1. tetragonal Ba₂Pt₄Ge₃Bi (P-4m2): r²SCAN density of states at the Fermi energy including spin-orbit interaction 0.47 per eV per atom
2. tetragonal CaNiPtSi₂ (I-4m2): r²SCAN density of states at the Fermi energy including spin-orbit interaction 0.54 per eV per atom, cohesive energy per atom with spin-orbit coupling (SOC) 5.03 eV per atom
3. trigonal TaMn₃ (P3m1): r²SCAN density of states at the Fermi energy including spin-orbit interaction 0.63 per eV per atom, cohesive energy per atom with spin-orbit coupling (SOC) 4.35 eV per atom
4. tetragonal TiPt₆Zn (P4/mmm): r²SCAN density of states at the Fermi energy including spin-orbit interaction 0.71 per eV per atom, cohesive energy per atom with spin-orbit coupling (SOC) 5.30 eV per atom
5. tetragonal Sr₂AuZn₃Ge₄ (P-4m2): r²SCAN density of states at the Fermi energy including spin-orbit interaction 0.30 per eV per atom
6. monoclinic Ba₅GaAt₅ (C2/m): r²SCAN+rVV10 density of states at the Fermi energy including spin-orbit interaction 0.12 per eV per atom
7. tetragonal TcRh₆Sn (P4/mmm): r²SCAN density of states at the Fermi energy including spin-orbit interaction 0.66 per eV per atom
8. monoclinic Sr₃BiO₆ (P2₁/c): r²SCAN density of states at the Fermi energy including spin-orbit interaction 0.39 per eV per atom